[PET-OMAD-S (machine-learned potential)] anti-CdI2-type Ta2C, W incorporated on the Ta sublattice (W_Ta), substitution level 1/18: substitutional energy = 0.79 eV
[LDA] tetragonal CdTe (space group I-4m2), Au incorporated on the Cd sublattice (Au_Cd), +0.75% biaxial strain in the (001) plane, 1/16 doping (remark: doubtful: it includes the strain energy of another functional's geometry): substitutional energy = 1.29 eV
[MACE-MPA-0 (machine-learned potential)] trigonal LiTi3S6 (space group P-3m1), Se incorporated on the S sublattice (Se_S) (site 2 of 3), substitution level 1/18 (remark: doubtful: it includes the strain energy of another functional's geometry): substitutional energy = 0.19 eV
[PBE] orthorhombic HfWO4 (space group Cmmm), vanadium incorporated on the W sublattice, substitution level 1/4 (remark: doubtful: it includes the strain energy of another functional's geometry): substitutional energy = -2.45 eV
[MACE-MPA-0 (machine-learned potential)] Hf2CSn MAX phase (space group P63/mmc), O incorporated on the C sublattice (O_C), substitution level 1/8: substitutional energy = -2.32 eV
[PBE] orthorhombic ordered Sn0.75Ge0.25O2 (space group Immm), N incorporated on the O sublattice (N_O) (site 3 of 3), substitution level 1/16 (remark: doubtful: it includes the strain energy of another functional's geometry): substitutional energy = 4.08 eV
[r²SCAN+rVV10] cubic BaSrLiReO6 (space group F-43m), W incorporated on the Re sublattice (W_Re), substitution level 1/4 (remark: doubtful: it includes the strain energy of another functional's geometry): substitutional energy = -0.75 eV
[SevenNet-l3i5 (machine-learned potential)] MgO (space group Fm-3m), F substituting for O, 1 in 16: substitutional energy = 1.68 eV
[PET-MAD-S 1.6 (machine-learned potential)] tetragonal MgRuSn4 (space group I4/mcm), Zn incorporated on the Mg sublattice (Zn_Mg), substitution level 1/4: substitutional energy = 0.71 eV
[LDA] trigonal TiPBr (space group P3m1), Ge incorporated on the P sublattice (Ge_P), substitution level 1/9 (remark: doubtful: it includes the strain energy of another functional's geometry): substitutional energy = 1.70 eV
[r2SCAN] rhombohedral ordered AlP0.25As0.75 (space group R3m), Ge incorporated on the P sublattice (Ge_P), substitution level 1/4: substitutional energy = 2.49 eV
[PBE] Zr2MoRh3 (space group R-3m), Hf substituting for Zr, under -1.5% of biaxial strain in the (0001) plane ({111} on the underlying cubic axes), 1 in 8: substitutional energy = -0.01 eV